BAlSb2 (R3m), (11-20) surface, 6.1 Å film
functional: DFT (PBE)
nearest-neighbor distance averaged over all atoms: 2.262 Å
geometric slab thickness excluding atomic radii: 4.857 Å
shortest interatomic distance: 1.717 Å

monoclinic Ta2PdS4Se2 (Cm, #8), 2D sheet, layer count 2
functional: PBE+D3(BJ)
nearest-neighbor distance averaged over all atoms: 2.434 Å
thickness between the outermost atoms: 9.720 Å
average interlayer distance d: 5.904 Å

monoclinic ordered Cd0.75Zn0.25Se (010) (Cm, #8), 8.4 Å thin film
functional: DFT (PBEsol)
nearest-neighbor distance averaged over all atoms: 2.502 Å
geometric slab thickness excluding atomic radii: 7.100 Å
shortest interatomic distance: 2.374 Å

HfGe2 (Cmcm), (001) surface, 7.5 Å film
functional: r2SCAN meta-GGA
nearest-neighbor distance averaged over all atoms: 2.615 Å
geometric slab thickness excluding atomic radii: 5.835 Å
shortest interatomic distance: 2.503 Å